First-principles data

We ran HSE06+D3(BJ) on Pd3Te2Se2 in Cm and found that its computed band gap is 0.00 eV. When a (10-11) slab of geikielite (magnesium titanium trioxide) in R-3 (8.3 Å thick film) is calculated with PBEsol, the electron affinity is 2.81 eV. We ran r²SCAN+D3(BJ) on Te substituting for Se (next to 1 Hf and 2 Ta) in TiHf2TaSe8 in C2/m (1 in 24) and found that its lattice constant a is 13.97 Å, its lattice constant b is 3.636 Å, its lattice constant c is 12.63 Å, its mean distance from the doped site to its 3 nearest neighbours is 2.820 Å and its change in volume per atom is 1.177 %. When ZnC4H2O4 in C2/c is calculated with GW (G0W0@r²SCAN), the computed widest gap near the Fermi level is 6.524 eV and the computed gap between filled and empty levels is 6.524 eV. When a neutral vacancy on the Al sublattice (site 4 of 5) in Al5InN5As in P3m1 (36-atom supercell, elemental reference states) is calculated with SCAN (remark: doubtful: it includes the strain energy of another functional's geometry), the formation energy is 3.71 eV. We ran N12 on a (1 0 0) slab of β-plumbic oxide in P4_2/mnm (12.5 Å thick film) and found that its ionization potential is 7.59 eV. We ran r2SCAN on a (0 1 0) slab of zirconium monogermanide in Cmcm (10.1 Å thick film) and found that its surface energy is 1.47 J/m². When Pd4Si in P4/nbm is calculated with HSE06, the density of states within about 0.2 eV of the Fermi level is 0.322 states/eV per atom. We ran HSE06 on an Al substitutional on Mg in CuZr4Mg in P4/mmm (1 out of 4) and found that its substitution energy is -0.69 eV. We ran PBEsol on a neutral vacancy on the P sublattice in MnAg3P2O8 in P-1 (42-atom supercell, elemental reference states) (remark: doubtful: the cell isn't fully relaxed) and found that its formation energy is 8.77 eV. We ran WC on a Sb substitutional on P in Pb3Mg3P2TeO14 in P321 (1 out of 4) and found that its computed widest gap near the Fermi level is 2.820 eV and its computed gap between filled and empty levels is 2.820 eV. Measurements on undoped Pb3Mg3P2TeO14 (trigonal, P321) find a band gap of 4.96 eV. We ran HSE06 on Rb substituting for Cs in CsYbCl3 in R-3m (1 in 7) (remark: doubtful: it includes the strain energy of another functional's geometry) and found that its substitution energy is 0.25 eV. We ran LDA on a (0 1 0) slab of PdSeI2 in P-1 (12.8 Å thick film) and found that its computed band gap is 0.00 eV. When Al5NiCo2 in I4mm is calculated with SevenNet-0 (machine-learned potential), the lowest optical phonon at the zone centre (negative if imaginary) is -41.23 cm⁻¹. We ran r²SCAN+SOC on a (0 0 1) slab of HfAs in Cmcm (10.9 Å thick film) and found that its density of states within about 0.2 eV of the Fermi level is 0.447 states/eV per atom. We ran r2SCAN on W substituting for Cr in VCrFe2 in F-43m (1 in 8) (remark: doubtful) and found that its density of states within about 0.4 eV of the Fermi level is 0.893 states/eV per atom, its spin polarisation near the Fermi level is 44.58 %, its net spin moment of the cell is 27.79 μB and its largest spin moment on one atom is 2.237 μB. When ordered Li2SiSe1.5S1.5 in P1 is calculated with HSE06 (remark: doubtful: it includes the strain energy of another functional's geometry), the formation energy is -1.06 eV per atom. When Sn2Ir2Ba in P4/nmm is calculated with r2SCAN, the volume is 23.3 Å³ per atom. When a freestanding sheet of Ta3TeI7 in P6_3mc (1 monolayer) is calculated with HISS+SOC, the computed band gap is 1.54 eV. We ran PBEsol on a (0 0 1) slab of MoTa2O6 in P4_2/mnm (17.0 Å thick film) and found that its work function is 3.69 eV. When a (0 1 0) slab of RhTa5 in Cmmm (13.6 Å thick film) is calculated with r²SCAN+SOC, the computed band gap is 0.00 eV. We ran EAM (force field) on a (10-11) slab of elemental ruthenium (8.2 Å thick film) and found that its surface energy is 2.98 J/m². When Hg substituting for Ga in delafossite CuGaO2 in R-3m (14.3% Hg) is calculated with DSH, the net spin moment of the cell is 1 μB. When the (001) surface of LaPd4Sn6 in I-42m (15.0 Å film) is calculated with BEEF-vdW (remark: doubtful: it includes the strain energy of another functional's geometry), the surface energy is 0.53 J/m². We ran LDA+U on Pd substituting for Mo in wolframite-type NiMoO4 in P2/c (1 in 4) and found that its net spin moment of the cell is 6 μB and its largest spin moment on one atom is 1.515 μB. We ran WC on NbCs2I6 in Fm-3m and found that its volume is 41.1 Å³ per atom. When a Ca substitutional on Sr in Sr2H3NO6 in P-62m (1 out of 4) is calculated with sX-LDA, the computed widest gap near the Fermi level is 4.676 eV and the computed gap between filled and empty levels is 4.676 eV. We ran HSE06 on a neutral vacancy on the Ni sublattice in Ni3Co3ZrGe6 in P31m (39-atom supercell, elemental reference states) (remark: doubtful: it includes the strain energy of another functional's geometry) and found that its formation energy is 1.03 eV. We ran PET-OMAD-S (machine-learned potential) on Sn2GeSe4 in C2/m and found that its volume is 25.2 Å³ per atom. When the (110) surface of Co5Pt4 in I4/mmm (11.1 Å film) is calculated with r2SCAN, the mean distance to the nearest neighbour is 2.492 Å, the distance between the film's outermost nuclei is 9.164 Å and the shortest distance between two atoms is 2.427 Å. We ran r2SCAN on a neutral vacancy on the Rh sublattice in cubic Laves phase Rh2Ca (24-atom host supercell) and found that its density of states within about 0.4 eV of the Fermi level is 0.891 states/eV per atom. We ran r²SCAN+rVV10 on a neutral vacancy on the Pd sublattice in NiPd2 in I4/mmm (27-atom host supercell) (remark: doubtful: the cells may be in different spin or electronic states, so their differences needn't come from the stated change) and found that its density of states within about 0.4 eV of the Fermi level is 0.832 states/eV per atom, its spin polarisation near the Fermi level is -55.55 % and its largest spin moment on one atom is 1.169 μB.